We ran MACE-MPA-0 (machine-learned potential) on a (11-20) slab of wurtzite cadmium oxide (No. 186) (t_film = 7.3 Å) and found that its specific surface energy is 0.70 J/m2. As measured, CdO (Fm-3m) has a mean surface energy of 0.5 J/m² (rough surface enthalpy from heat of dissolution of powder, heat of solution calorimetry).